[DD-PBE0 on r2SCAN geometries] single Li impurity atom in fluorosilicate glass (FSG) (SiOF) with 7% F, charge +1, Fermi level at the gap centre, ⟨lowest-energy site⟩ averaged over the simulation cells (remark: not checked against measurements; the glass is a bond-switching model): solution energy (against a free Li atom) = -4.12 eV
[HSE06 on r2SCAN geometries] Ga_i in amorphous Si3N4, charge +3, Fermi level at the gap centre, ⟨lowest-energy site⟩ averaged over the simulation cells (remark: not checked against measurements; a learned potential made the glass; the guest binds to a flaw of the glass in some cells): solution energy (against a free Ga atom) = -0.14 eV
[r2SCAN+rVV10] BSG dielectric containing four boron atoms per 15 silicon atoms (represented by Si30B8O72), one Ar atom, at the minimum-energy site of one simulation cell, centre 3.3 Å from the closest atom of the guest-free glass, closest contact Ar···B = 3.33 Å (remark: not checked against measurements; the glass is a bond-switching model): solution energy (from the free gas, negative if bound) = -0.27 eV, zero-point correction to the solution energy = 0.01 eV
[RPBE on rescaled r2SCAN geometries] hexagonal MoC (P-6m2), H bound to the C vacancy, H coordinated by 6 Mo and 8 C, vacancy formation energy included, H referenced to H2 gas and removed C to elemental C (remark: not checked against measurements): solution energy (without zero-point energy) = 2.03 eV, solution energy (with zero-point energy from r2SCAN) = 2.03 eV